Simulation summary

Q: What does an optimally tuned hybrid with spin-orbit coupling give for AuHg$_{2}$Te$_{2}$F (space group P2$_{1}$, no. 4)?
A: The calculated band gap is 2.14 eV.

Task: estimate the r²SCANh result for GaNa$_{3}$GeO$_{5}$ (space group P2$_{1}$/c, no. 14).
Answer: calculated least direct gap 4.36 eV, density 3.61 g/cm³ and energy above competing phases 6 meV/atom

Task: estimate the HSE06 result for rhombohedral double perovskite TaBiBa$_{2}$O$_{6}$.
Answer: net magnetic moment 0.00 μB/atom

Q: What does r²SCAN+U give for Mn$_{3}$Li$_{2}$O$_{2}$F$_{4}$ (space group P$\bar{4}$m2, no. 115)?
A: The calculated least direct gap is 1.90 eV.